Computed values

monoclinic ordered Ge0.8125Si0.1875 [Cm], -0.5% uniaxial strain parallel to [010] / PET-OMAD-S (machine-learned potential) / total energy per atom referenced to zero strain: 0.206 meV per atom / σ (uniaxial, tension positive): -0.575 GPa
tetragonal Li2SrNb2O7 [I4/mmm], +1.5% uniaxial strain parallel to [001] / SevenNet-l3i5 (machine-learned potential) / total energy per atom referenced to zero strain: 0.645 meV per atom / σ (uniaxial, tension positive): 1.123 GPa
monoclinic Sc2GeHfO7 [Cm], biaxially strained by +2% in the (001) plane, cell otherwise fixed / PBE / total energy per atom referenced to zero strain: 9.674 meV per atom / mean biaxial stress (tension positive): 5.746 GPa
monoclinic VPtTe4 [P2/m], biaxially strained by +3% in the (100) plane, cell otherwise fixed / PBE+D3(BJ) (remark: doubtful) / total energy per atom referenced to zero strain: 17.84 meV per atom